{"formula": "Ni7Te4", "sg": "P-4m2", "xc": "r²SCAN", "shear modulus [GPa]": 39, "Young's modulus [GPa]": 106}
{"formula": "iron oxyhydroxide", "sg": "P213", "xc": "r²SCAN+U", "shear modulus [GPa]": 99, "Young's modulus [GPa]": 250}
{"formula": "CrBeB", "sg": "Pnma", "case": "nonmagnetic calculation", "xc": "r²SCAN", "shear modulus [GPa]": 202, "Young's modulus [GPa]": 479}
{"formula": "Rb3VO3Se", "sg": "R3c", "xc": "r²SCAN+rVV10", "shear modulus [GPa]": 12, "Young's modulus [GPa]": 30}
{"formula": "CeReB2", "sg": "Pnma", "xc": "r²SCAN", "shear modulus [GPa]": 111.7, "Young's modulus [GPa]": 284}
{"formula": "Pr4Al3Si5", "sg": "Pmm2", "xc": "r²SCAN", "shear modulus [GPa]": 55, "Young's modulus [GPa]": 137}
{"formula": "TiAuAl", "sg": "P63/mmc", "case": "no spin", "xc": "r²SCAN", "shear modulus [GPa]": 59, "Young's modulus [GPa]": 156}
{"formula": "UVN2", "sg": "Pnma", "xc": "r²SCAN", "shear modulus [GPa]": 130, "Young's modulus [GPa]": 330}